* half-Heusler BiPdCe: GW (G0W0@HSE06) theoretical energy gap 0.49 eV
* NiAs-type RhBi (P63/mmc): r2SCAN electronic density of states at the Fermi level N(EF) 0.59 per eV per atom
* TiIn₂CdO₆ (R3): r2SCAN shifted to the HSE06 gap refractive index in the long-wavelength limit 2.12, high-frequency dielectric constant 4.51, RI at 589 nm 2.19, long-wavelength birefringence 0.079, Δn(589 nm) 0.090, Abbe number (νd) 22
* Rb2O2H2SeCl4 (Cmc21): r2SCAN elastic stiffness constant C44 10.5 GPa, elastic stiffness constant C55 6.9 GPa, elastic stiffness constant C66 11.0 GPa
* RhBa₂N₂ (I4/mmm): r2SCAN small-sphere absorption in water over the 400–700 nm range 10 μm²/μm³, small-sphere absorption in water over the 700–1350 nm range 4.0 μm²/μm³
* Cu₃MgCa₃ (Cmcm): r2SCAN Drude plasma energy ħΩ_p 4.07 eV, rms Fermi velocity ⟨v_F²⟩^(1/2) 5.06 ×10⁵ m/s, ρλ 16.5 ×10⁻¹⁶ Ω m², minimum plasma frequency 2.99 eV, largest intraband plasma frequency 4.80 eV, product of bulk resistivity and mean free path (ρ0λ) along the optimal axis 12.3 ×10⁻¹⁶ Ω m²
* SnZn₂GeAs₄ (I-4): r2SCAN avg. Bader charge (Zn) 0.58 e, avg. Bader charge (Sn) 0.82 e, avg. Bader charge (Ge) 0.53 e, avg. Bader charge (As) -0.63 e
* C3H10CdNO7P (Cc): r2SCAN + SOC r²SCAN energy gap with spin-orbit interaction 5.30 eV
* Dy4N2Te3 (P21/c): r2SCAN+rVV10 avg. Bader charge (Dy) 1.86 e, avg. Bader charge (N) -1.79 e, avg. Bader charge (Te) -1.29 e
* Sn₂GaSr (C2/c): r2SCAN real part of the dielectric function at 633 nm -2.5, imaginary dielectric function ε2(633 nm) 28
* YTl₂KBr₆ (R3): r2SCAN+rVV10 average Bader volume per K atom 21.0 Å3, average Bader volume per Tl atom 35.4 Å3, average Bader volume per Y atom 14.7 Å3, average Bader volume per Br atom 42.0 Å3
* GaCr3Se5 (C2/m): r2SCAN electron DOS mass mde 2.8 m0, NC (300 K) 1.2e+20 cm^-3, splitting between the lowest CB and the next like-spin CB 0.00 eV, separation between Ec↑ and Ec↓ 0.74 eV, mh* 1.4 m0, mh* (DOS) 1.0 m0